DFT results

We ran HSE06 on VLiP2Se6 in C2, #5 and found that its computed monolayer bandgap Eg is 1.71 eV. We ran DD-RSH-CAM on V_O in tetragonal barium titanate (1b position, fractional coordinates 0.5, 0.5, 0.04) (remark: further charges may be stable; By its imaginary polar vibration the perfect crystal would distort at 0 K, and these numbers are for the undistorted form) and found that its (2+/+) CTL above the VBM is 3.15 eV and its (2+/+) CTL below the CBM is 1.19 eV. When Ga on S's site in CaGa2S4 in Fddd (site 32h at 0.0 0.34 0.5, in the growth that favours it most) is calculated with r2SCAN with HSE06 band edges (remark: further charges may be stable), the formation energy at the VBM for charge state -3 is 12.63 eV. We ran r²SCAN on a dilute Se dopant in α-hafnium (remark: it replaces Hf) and found that its solution enthalpy referenced to the pure solute element is -0.35 eV, its dissolution enthalpy under solute-saturated conditions is 2.45 eV and its relaxation volume ΔV_rel is -7.4 Å³ per solute atom. When O_i in YBiP2O8 in I-4m2, #119 (Δμ at the growth limit of lowest defect ΔHf) is calculated with r2SCAN with HSE06 band edges, the defect formation enthalpy with the Fermi energy at midgap is 2.42 eV. We ran r2SCAN with HSE06 band edges on Te_Mo in Zn2MoO7Te in P21, #4 (remark: further charges may be stable) and found that its FWHM at 300 K of the luminescence from hole capture by a centre of charge -2 is 0.56 eV. When Yb_Na in beta-sodium gallate is calculated with r2SCAN with HSE06 band edges (remark: further charges may be stable), the zero-phonon transition energy for hole capture by the q = +1 defect is 2.49 eV, the Franck–Condon relaxation energy on hole trapping by the +1 charge state is 0.70 eV, the mean phonon energy ħω for hole capture at q = +1 is 53 meV, the lower bound on the Huang–Rhys factor S for hole capture in charge state +1 is 13.1, the classical hole capture barrier (q = +1) is 1.15 eV and the free-to-bound emission peak (radiative hole capture, initial q = +1) is 1.79 eV. We ran r²SCAN on the (110) surface of Fe3Ge in Pm-3m (ending in half a plane of Fe over FeGe) and found that its shift of the outer Fe atoms toward the vacuum, relative to the slab midplane is -0.23 Å. When a (201)-oriented surface of La2Te4O11 in C2/c, #15 (top layer O, then Te) is calculated with r²SCAN, the shift of the outer O atoms toward the vacuum, relative to the slab midplane is 0.05 Å. We ran r²SCAN on a (100)-oriented surface of In4Au2Ba3 in C2/m, #12 (top layer a half layer of In, then Ba) and found that its isotropic surface stress f (tensile positive) is 0.0 N/m. We ran r2SCAN+rVV10 with HSE06 band edges on S vacancy in Tl3Cu3Ta2S8 in C2 (site 4c at 0.17 1.0 0.93, in the growth that favours it most) (remark: further charges may be stable) and found that its formation energy at the VBM for charge state -4 is 13.02 eV. We ran r2SCAN+rVV10 with HSE06 band edges on V_F in tritin octafluoride in P21/c, #14 (4e (0.27, 0.69, 0.46), under optimal growth conditions for forming this defect) (remark: further charges may be stable) and found that its defect formation enthalpy with the Fermi energy at midgap is 0.86 eV.